[transition-state theory on r2SCAN+rVV10] a-HfO2 with an OH site density of 6.7 sites/nm², dimethylbis(methylcyclopentadienyl)hafnium adsorbed on a full inhibitor layer of acetylacetone (enol) (bound by Hacac + OH* → C5H7O2* + H2O; 3.3 per nm²), less one molecule per cell,, lateral cell area: 1.19 nm² (remark: not checked against measurements; one patch of a glass that a learned potential made; with estimated vibrations): Arrhenius activation energy for molecular desorption (250 °C) = 0.59 eV, log10 A (s⁻¹), molecular desorption, 250 °C = 18.4, log10[k_des,mol (s⁻¹)] at 150 °C = 11.4, log10[k_des,mol (s⁻¹)] at 250 °C = 12.7
[transition-state theory on r2SCAN+rVV10] clean TiN(100), reaction Ru(EtCp)2 → C14H17Ru* + H* (by C-H scission, on the surface's metal atoms; Ru(EtCp)2 = bis(ethylcyclopentadienyl)ruthenium) at a full inhibitor layer of 1-octanethiol (bound by OctSH → C8H17S* + ½ H2; 5.6 per nm²), 1.78 nm² supercell, gas pressure 10 Pa (remark: not checked against measurements; from a constrained structure, not a true saddle; with estimated vibrations): log10 of the probability of reaction per gas-surface collision at 250 °C = -67.4
[transition-state theory on optB88-vdW//r2SCAN+rVV10] α-cristobalite SiO2(101) with 4.9 Si-H per nm², reaction Si-H* + Hf(NEtMe)4 → Si-NEtMe* + HfH(NEtMe)3 (Hf(NEtMe)4 = tetrakis(ethylmethylamido)hafnium), 1.63 nm² cell, gas at 10 Pa (remark: r2SCAN+rVV10 missed its lab check on sticking probabilities; an unconfirmed saddle; with estimated vibrations): log10 of the net rate per site in s⁻¹ at 150 °C, ignoring competing reactions = -3.6, log10 of the net rate per site in s⁻¹ at 250 °C, ignoring competing reactions = -4.1, log10 of the net rate per site in s⁻¹ at 350 °C, ignoring competing reactions = -4.4, log10 of the net rate per site in s⁻¹ at 450 °C, ignoring competing reactions = -4.6